DFT results

According to DFT-PBE, HfTaN2 [R3m] has a theoretical energy band gap of 0.00 eV.

At the DFT-HSE06 level, Zn2SSe [P-4m2] (+2.4% biaxial strain in the (110) plane, other dimensions held) shows a theoretical energy band gap of 2.39 eV.